hexagonal TiCoSi in No. 189, In incorporated on the Ti sublattice (In(Ti)), on 1 of 9 sublattice sites
functional: HSE06
remark: doubtful: the average over energy may be far from the value at the Fermi level itself, and can even change the other way
DOS near EF (about ±0.4 eV): 0.349 states/eV per atom

orthorhombic LaMn2SiN in No. 63, Bi incorporated on the Mn sublattice (Bi(Mn)), on 1 of 12 sublattice sites
functional: HSE06
remark: not the ground state
DOS near EF (about ±0.4 eV): 0.303 states/eV per atom
degree of spin polarisation around EF: 7.03 %
cell spin magnetic moment: 34.42 μ_B
largest atomic spin magnetic moment: 3.429 μ_B

YRhPtSi2 in I-4m2, neutral Si vacancy, 25-atom cell
functional: r2SCAN
DOS near EF (about ±0.4 eV): 0.469 states/eV per atom

trigonal Ba3CaSn2O9 in No. 164, neutral missing O atom (v(O)) (next to 1 Ca and 1 Sn), 30-atom simulation cell
functional: r²SCAN+D3(BJ)
DOS near EF (about ±0.4 eV): 0.629 states/eV per atom

tetragonal Sc2CuGa2 in No. 127, neutral missing Cu atom (v(Cu)), 30-atom simulation cell
functional: BEEF-vdW
DOS near EF (about ±0.4 eV): 0.675 states/eV per atom

Zr2PdAl3 in P63/mmc, Li substituting for Pd, 1 in 6
functional: HISS
DOS near EF (about ±0.4 eV): 0.626 states/eV per atom

orthorhombic PtAgCuAl3 in No. 25
functional: HSE06
DOS near EF (about ±0.4 eV): 0.348 states/eV per atom

cubic TiNiCuZn in No. 216, Pt incorporated on the Cu sublattice (Pt(Cu)), on 1 of 8 sublattice sites
functional: MVS
DOS near EF (about ±0.4 eV): 0.646 states/eV per atom

tetragonal Sc4Co3Cu in No. 123
functional: N12
DOS near EF (about ±0.4 eV): 0.645 states/eV per atom
degree of spin polarisation around EF: 0.82 %
largest atomic spin magnetic moment: 0.140 μ_B

monoclinic Sr2ZnIn2 in No. 12, Li incorporated on the Zn sublattice (Li(Zn)), on 1 of 6 sublattice sites
functional: r²SCAN+D3(BJ)
DOS near EF (about ±0.4 eV): 0.638 states/eV per atom

rhombohedral V2Nb3Ta2C7 in No. 160
functional: r²SCAN+SOC
DOS near EF (about ±0.4 eV): 0.407 states/eV per atom

monoclinic CsPd2F5 in No. 12
functional: N12
DOS near EF (about ±0.4 eV): 0.543 states/eV per atom